DFT results

An O atom (neighbours Zn at 1.92 Å (which has 4 O), Ga at 1.99 Å (5 O), In at 2.05 Å (4 O), Zn at 2.14 Å (5 O); 1.76 Å from the defect) at an O vacancy (charge +2; the missing O was bonded to 2 In and 2 Zn; nearest metals Zn at 1.6 Å, Zn at 1.9 Å, In at 2.5 Å, In at 2.6 Å and Ga at 3.0 Å) in amorphous InGaZnO4 (cooled at 270 K/ps) (1 eV broadening, energy scale calibrated to ZnO's measured peak) was studied in LAK with a full core hole on r2SCAN geometries (remark: such values missed their lab check; a learned potential made the glass; includes a lasting rearrangement of the glass), where its X-ray absorption onset E_onset at the O K edge (0.25 Mb criterion) equals 531.68 eV, its centroid energy of the O K-edge absorption spectrum between 528 and 548 eV equals 538.80 eV, its E_peak (O K-edge XAS, peak 1 of 4) equals 533.4 eV, its O K-edge absorption peak energy (2nd of 4 peaks) equals 540.2 eV, its energy of the 3rd of 4 absorption maxima at the oxygen K edge equals 542.4 eV and its oxygen K-edge absorption peak energy (4th of 4 peaks) equals 547.2 eV.